Computed values

Compound  Symmetry  Functional  Result
Rb2SrUTe4  P2/m, No. 10  r2SCAN+rVV10  distance to the convex hull 1 meV atom⁻¹; E_coh 3.88 eV/atom; density ρ 5.28 g/cm^3; formation energy E_f calculated with spin–orbit coupling (SOC) -1.417 eV/atom
Rh2MnGe  P4/mmm, No. 123  r²SCAN  mean imaginary dielectric constant ε₂ due to interband transitions at wavelengths of 800 to 2500 nm 33
Mn24Fe5  Fmm2  r²SCAN  net magnetic moment μ 0.00 Bohr magnetons per atom
VMo5  Cmmm, No. 65  r²SCAN  ratio of absorption cross-section to particle volume for a small sphere suspended in water at wavelengths of 400 to 700 nm 9.5 μm²/μm³; ratio of absorption cross-section to particle volume for a small sphere suspended in water at wavelengths of 700 to 1350 nm 3.8 μm²/μm³
Sc5ZrPt6  Immm, No. 71  r²SCAN  Sc 3d electron count per atom (filled states) 1.8; occupied Sc 3d band center relative to the Fermi level -3.09 eV; Zr 4d electron count per atom (filled states) 3.0; occupied Zr 4d band center relative to the Fermi level -3.46 eV; Pt 5d electron count per atom (filled states) 9.0; occupied Pt 5d band center relative to the Fermi level -3.89 eV
GeP2S6  R3, No. 146  r2SCAN+rVV10 shifted to the HSE06 gap  theoretical blueshift of the absorption onset from the bandgap 0.18 eV; direct absorption edge (α = 10 μm⁻¹) 2.77 eV; linear absorption coefficient (direct transitions, 589 nm) 4.5 per μm; maximum theoretical PV efficiency for a 0.5-micrometer-thick absorber (direct absorption only) 20.6 %
Y5Zr4Co4  I4/m  r²SCAN  elastic constant C11 113 GPa; elastic constant C12 52.8 GPa; elastic constant C13 47.8 GPa; elastic constant C33 120 GPa; elastic constant C44 42.8 GPa; elastic constant C66 32.9 GPa
Ni4Cu3Ge  Pmma, No. 51  r²SCAN  reflectance at 450 nm 52 %; reflectance at 550 nm 58 %; reflectance at 633 nm 63 %; reflectance at 650 nm 64 %
Mg2Zr3Pd3  P6_3/mcm, No. 193  r²SCAN  reflectance at 450 nm 54 %; reflectance at 550 nm 56 %; reflectance at 633 nm 60 %; reflectance at 650 nm 61 %
La2PdSn8  P4/mmm, No. 123  r²SCAN  real relative permittivity (n² − k²) at 633 nm -16; absorptive part ε_2 of the complex permittivity for 633 nm light 22
HfNb2Mo8  C2/m, No. 12  r²SCAN  hyperbolic bandwidth 0.00 eV; mean imaginary dielectric constant ε₂ due to interband transitions at wavelengths of 800 to 2500 nm 46
Y5Sc4Ir4  I4/m, No. 87  r²SCAN  modulus of rigidity 16.9 GPa; Young's modulus 47.8 GPa; Poisson's ratio ν 0.41; density ρ 7.84 g/cm^3; bulk modulus B 87.6 GPa; universal anisotropy index A^U 0.85
Mg5Pt4Sn  P4/mmm  r²SCAN  N(E_F) including spin-orbit coupling 0.21 per eV per atom
FePt2Cu  I4/mmm, No. 139  r²SCAN  elastic constant C11 299 GPa; elastic constant C12 175 GPa; elastic constant C13 192 GPa; elastic constant C33 269 GPa; elastic constant C44 114 GPa; elastic constant C66 129 GPa
La2ScPd9  P4/mmm, No. 123  r²SCAN  V/N 17.6 Å³ per atom
LaAgZnGe2  I-4m2, No. 119  r²SCAN  mean imaginary dielectric constant ε₂ due to interband transitions at wavelengths of 800 to 2500 nm 22
La3ScS6  Pnnm, No. 58  r²SCAN  conduction-band effective mass along c 0.40 mₑ; conduction-band effective mass along b 0.68 mₑ; electron effective mass along [100] 0.71 mₑ
ZrCoRhSi2  I-4m2  r²SCAN  net magnetic moment μ 0.00 Bohr magnetons per atom
Sr2GaSnN  P2_1/m, No. 11  r2SCAN+rVV10  elastic constant C11 106 GPa; elastic constant C12 27.2 GPa; elastic constant C13 27.9 GPa; elastic constant C22 118 GPa; elastic constant C23 23.0 GPa; elastic constant C33 75.2 GPa
Fr2TlFeF6  Fm-3m  r2SCAN+U  nearest-neighbour bond length d(Fe–F) 1.95 Å; nearest-neighbour bond length d(Tl–F) 2.70 Å; nearest-neighbour bond length d(Fr–F) 3.31 Å
CaGeTe2  R-3m, No. 166  r2SCAN+rVV10 shifted to the HSE06 gap  refractive index for 589 nm light polarised normal to the c axis 4.73; refractive index for 589 nm light polarised parallel to the c-axis 4.00
HfMn2  P6_3/mmc, No. 194  r²SCAN  Hf-5d N(E_F) per eV per Hf atom 0.64; Mn-3d N(E_F) per eV per Mn atom 0.51
PdPt10In6  C2/m, No. 12  r²SCAN  average QTAIM charge of Pd -0.32 e; average QTAIM charge of Pt -0.56 e; average QTAIM charge of In 0.98 e
RbCuMn2Cl8  P-3  r2SCAN+U+rVV10  electron effective mass 1.70 mₑ